First-principles data

| compound | symmetry | case | functional | result | lab value |
|---|---|---|---|---|---|
| Pt2Pd8MgInGe2 | I4/mmm, #139 | +2.4% (001) biaxial strain | r2SCAN | D(E) averaged from about 0.4 eV below to about 0.4 eV above E_F 0.539 states/eV per atom; E_strained − E_unstrained 8.372 meV per atom; direction-averaged in-plane stress σ_ip (positive for tension) 3.467 GPa | - |
| 3R-tantalum(IV) sulfide | - | ε_[1-100] = +1%, uniaxial | r2SCAN+D3(BJ) | unit cell dimension a 3.343 angstrom; lattice parameter c 18.29 angstrom; crystal density 6.941 g/cm^3; average nearest-neighbor distance ⟨d_NN⟩ 2.466 angstrom; minimum first-shell distance around S 2.465 angstrom; largest S–ligand distance in the first coordination shell 2.477 angstrom | unstrained TaS2 (3R, R3m): a = 3.32, c = 17.9 Å; unstrained TaS2 (phase not stated): density = 6.86 g/cm³ |